Calculated properties

At the r2SCAN+rVV10 with HSE06 band edges level, an AlB2-type YSi2(10-10)/orthorhombic InGaN2(100) [wurtzite (11-20)] stack (remark: this method failed a lab check: a barrier's change between two metals on one substrate) shows an n-type SBH of -0.223 eV and a p-type SBH of 1.82 eV.

At the r2SCAN with HSE06 band edges level, the PtGa2–Si(100) interface (remark: this method failed a lab check: a barrier's change between two nitrides or other such compounds on Si or Ge) shows an n-type SBH of 0.747 eV and a p-type SBH of 0.372 eV.

According to r2SCAN+rVV10 with HSE06 band edges, a tetragonal TaO2(100)/orthorhombic GeAsSe(001) stack (remark: this method failed a lab check: a barrier's change between two metals on one substrate) has an n-type SBH of 0.686 eV and a p-type SBH of 1.59 eV.

According to r2SCAN+rVV10 with HSE06 band edges, monolayer GeSe on IrTe2 (remark: this method failed a lab check: a barrier's change between two contacts, against spectra) has an n-type SBH of 1.51 eV and a p-type SBH of 0.357 eV.

According to r2SCAN+rVV10 with HSE06 band edges, Ta(110) deposited on corundum-structured Al2O3(0001) has an n-type SBH of 4.12 eV.

According to r2SCAN+rVV10 with HSE06 band edges, Fm-3m LaTe(100) on Fm-3m NaF(100), fit 2 (remark: this method failed a lab check: a barrier's change between two metals on one substrate) has an n-type SBH of 1.46 eV and a p-type SBH of 7.37 eV.

At the r2SCAN+rVV10 with HSE06 band edges level, a hexagonal Be(0001)/hexagonal AlN(10-10) stack (remark: this method failed a lab check: a barrier's change between two metals on one substrate) shows an n-type SBH of 3.04 eV and a p-type SBH of 2.61 eV.

At the r2SCAN with HSE06 band edges level, the Re–Si(110) interface shows an n-type SBH of 0.477 eV and a p-type SBH of 0.642 eV. As measured, Re on Si has a Schottky barrier for electrons of 0.77 eV ((100) face, n-type Si, polycrystalline metal, I-V).

According to r2SCAN+rVV10 with HSE06 band edges, a hexagonal WC(10-10)/cubic C(100) stack (remark: this method failed a lab check: a barrier's change between two metals on one substrate) has an n-type SBH of 3.75 eV and a p-type SBH of 1.55 eV.

According to r2SCAN+rVV10 with HSE06 band edges, a tetragonal Ti5Te4(110)/orthorhombic MoO3(100) stack (remark: this method failed a lab check: a barrier's change between two metals on one substrate) has an n-type SBH of 0.268 eV and a p-type SBH of 2.94 eV.

At the r2SCAN+rVV10 with HSE06 band edges level, P6/mmm LaGa2(0001) on Fd-3m C(111) (remark: this method failed a lab check: a barrier's change between two metals on one substrate) shows an n-type SBH of 3.56 eV and a p-type SBH of 1.75 eV.

According to r2SCAN+rVV10 with HSE06 band edges, a cubic TaN(100)/cubic KMgF3(100) stack (remark: this method failed a lab check: a barrier's change between two metals on one substrate) has an n-type SBH of 2.10 eV and a p-type SBH of 7.70 eV.